First-principles data

β-Ga$_2$O$_3$ [C2/m, No. 12], F$_{\mathrm{O}}$-N$_{\mathrm{O}}$ associate, charge +1, spin 1/2, on the O site with 3 Ga at a mean 1.91 Å and the O site with 3 Ga at a mean 1.87 Å, about C1 symmetry, nucleus: O with 3 Ga at 1.84 to 1.97 Å, 2.69 Å from the atom with the most spin
functional: HSE06
isotropic part of the ¹⁷O hyperfine tensor: -19.7 MHz
electron–nuclear dipolar coupling constant T for ¹⁷O (A∥ = A$_{iso}$ + 2T): -8.95 MHz
¹⁷O quadrupole coupling constant: 5.52 MHz
asymmetry parameter η: 0.02
integrated spin magnetization in the atom's Voronoi volume: 0.051 electrons
s contribution to the site's PAW-sphere spin magnetisation: 0.003 electrons

SrTiO$_3$ perovskite, (111) film clamped to the lattice of SrNbO3, space group Cc
functional: HSE06 on r2SCAN+rVV10 geometries
remark: not checked against measurements
computed E$_g$: 3.71 eV

reaction Mo((CH3)3CN)2(N(CH3)2)2* → Mo((CH3)3CN)(N(CH3)2)2* + (CH3)3CN* on Mo(110)
functional: RPBE//rev-vdW-DF2
remark: this method puts whole depositions too far uphill
reaction energy at infinite separation of the adsorbed species: -2.31 eV

gas-phase reaction Ge(NEtMe)4 → Ge(NHMe)(NEtMe)3 + C2H4
functional: transition-state theory on PBE0-D3(BJ)
remark: not checked against measurements
log10[k∞(200 °C)/s⁻¹]: -16.2
log10[k∞(300 °C)/s⁻¹]: -10.9
log10[k∞(400 °C)/s⁻¹]: -7.2

bare C54-TiSi2(001), surface Ti atom (bonded to 7 Si, and to O and C of the adsorbate; 0.1 Å above the adsorbate-free surface's top heavy atom) beside intact adsorbed CoCp(CO)2, coverage 0.64 per nm²
functional: r2SCAN ΔSCF on r2SCAN+rVV10 geometries
remark: its lab check passed, but had no case like this; the thin slab distorts; the surface is metastable, as it has a lower form; its calibration, in a metal, may not carry over; at best metastable, as a reacted form is lower; a bond of the surface opens
E$_B$(Ti 2p3/2) (E$_F$ = 0, calibrated to one experimental line): 454.04 eV

aqueous-phase [La(NH$_3$)(OH)(H$_2$O)$_7$]2+, tricapped trigonal prismatic, singlet
functional: ωB97M-V/SMD//B3LYP-D4 with 12 explicit outer waters
summed IAO partial charge of the outer waters: 0.30 e

atomic O adsorbed on diamond(111), with one H on each top C atom, coverage 1.14 per nm²
functional: r2SCAN+rVV10
remark: the gap nearly closes, so it's sensitive to the cell and method; at best metastable, as a reacted form is lower in r2SCAN+rVV10
E$_{def}$,surf: 0.01 eV
interaction energy (E$_{int}$) of the distorted fragments, adsorbate and surface: -0.43 eV
ΔE$_c$,nl on adsorption (nonlocal dispersion term): -0.06 eV
change in zero-point energy upon adsorption: 0.01 eV
harmonic wavenumber of the highest-frequency adsorbate mode: 124 cm-1

amorphous 1:4:1 indium-gallium-zinc oxide, Ga atom (with a share of the trapped electrons; neighbours O at 1.92, 1.94 and 1.96 Å; nearest metal In at 2.74 Å; 1.7 Å from the defect) at an O vacancy holding one H (charge -1; as H on metal; the missing O was bonded to 1 In and 2 Ga; nearest metals Ga at 1.7 Å, In at 1.8 Å, Ga at 2.3 Å, Ga at 3.2 Å and Ga at 3.3 Å)
functional: HSE06 ΔSCF on r2SCAN geometries
remark: not checked against measurements; a learned potential made the glass; metals trap two of the electrons, and in HSE06 such forms are almost never as stable as charge +1; without the cell's charged background, about 0.2 eV higher per unit of positive charge
E$_B$(Ga 2p) − ⟨E$_B$(Ga 2p, defect-free film)⟩: -0.58 eV